Calculated properties

Compound  System  Theory  ⁹¹Zr nuclear quadrupole coupling constant (NQCC) [MHz]  net unpaired spin inside the atomic Voronoi polyhedron [electrons]
baddeleyite (ZrO2)  Ga-for-Zr substitution neighboring a C-for-O substitution (Ga_Zr–C_O), charge +2, spin 1/2, on the O site with 3 Zr at a mean 2.09 Å, about C1 symmetry, nucleus: Zr with 6 O at 2.02 to 2.28 Å and 1 C at 2.68 Å, 2.68 Å from the atom with the most spin  DD-PBE0 on HSE06 geometries  -60.9  0.148